Computed values

## triclinic Ir4Al5 (space group P-1), fixed Ag4Al5 cell
HSE06 results
computed band gap: 0.00 eV

## In2AlSb2As (space group P3m1)
r²SCAN results
computed band gap: 0.00 eV

## tetragonal ScMnPd6 (space group P4/mmm)
PBEsol results
computed band gap: 0.00 eV

## hexagonal YRu3AlBi (space group P-6m2)
HSEsol results
computed band gap: 0.00 eV

## trigonal RhCu2Al3 (space group P-3m1)
HSE06 results
computed band gap: 0.00 eV

## triclinic ordered Sr2AsCl0.5Br0.5 (space group P-1), at a pressure of 3 GPa
HSE06 results
computed band gap: 1.03 eV

## trigonal SrAg2S2 (space group P-3m1)
r2SCAN50 results
computed band gap: 4.43 eV

## monoclinic NbWCo3 (space group Cc)
HSE06 results
computed band gap: 0.00 eV

## hexagonal BaCaPH (space group P63mc)
LAK results
computed band gap: 2.13 eV

## L12-ordered CrPt3
BEEF-vdW results
computed band gap: 0.00 eV

## orthorhombic MgY2Ag (space group Amm2)
rSCAN results
computed band gap: 0.00 eV

## orthorhombic Cu2HgTiS2Se2 (space group Fmm2)
B3PW91 results
computed band gap: 1.38 eV

## rhombohedral NaNdSe2 (space group R-3m)
HSE06 results
computed band gap: 2.52 eV

## RbRhS2 (space group R-3m)
r²SCAN results
computed band gap: 1.27 eV

## rhombohedral SrCu (space group R-3m), biaxially strained by +0.75% in the (0001) plane
PBEsol results
computed band gap: 0.00 eV

## rhombohedral Ag8In3Sn (space group R3m)
TASK results
computed band gap: 0.00 eV

## tetragonal ordered Nb0.75Ta0.25Ru (space group P4/mmm)
r²SCAN results
computed band gap: 0.00 eV

## orthorhombic PtSeO4 (space group Cmcm)
evGW@r2SCAN results
computed band gap: 1.58 eV

## tetragonal Li2TiF6 (space group P42/mnm), biaxially strained by +0.8% in the (100) plane
GW (G0W0 from r2SCAN) results
computed band gap: 8.77 eV

## monoclinic PbSn2HgS4 (space group P2/m)
HSE06 results
computed band gap: 0.00 eV

## rhombohedral ordered Mg0.5Hg0.5S0.75Se0.25 (space group R-3m)
MS0 results
computed band gap: 0.00 eV

## cubic Cs2NaCoC6N6 (space group Fm-3m)
r²SCAN results
computed band gap: 4.84 eV

## monoclinic MnNiV2O7 (space group C2), -1.5% strain applied along the [001] axis
HSE06 results
remark: not the ground state; doubtful: it relaxed to a cell whose proportions differ from the given one's by over 8%
computed band gap: 3.07 eV

## rhombohedral ordered Ga0.6Al0.4P0.8Sb0.2 (space group R3m)
optPBE-vdW results
computed band gap: 0.00 eV

## tetragonal BaBiSe2F (space group P4/nmm), +1.5% axial strain along [110] at fixed cross-section
evGW0@r2SCAN results
computed band gap: 0.77 eV

## trigonal Zn3SSe2 (space group P3m1)
MVS results
computed band gap: 2.70 eV

## cubic PtN2 (space group Pa-3), +1.5% axial strain along [001] at fixed cross-section
r²SCAN results
computed band gap: 1.49 eV

## Cd4MgSTe4 (space group R3m)
OFR2 results
computed band gap: 0.59 eV

## AlGa4NP4 (space group R3m), -4.5% biaxial strain in the (0001) plane, other dimensions held
HISS results
computed band gap: 1.26 eV

## trigonal Sr2SnTe3 (space group P-3m1), fixed Ca2SnTe3 cell
evGW0@PBEsol results
computed band gap: 1.89 eV

## Y3Ni4Zn2 (space group C2/m), on the lattice of Sc3Ni4Zn2
r2SCAN+rVV10 results
computed band gap: 0.00 eV

## monoclinic ZrNbSe4 (space group P2/m)
v2-sregTM results
computed band gap: 0.00 eV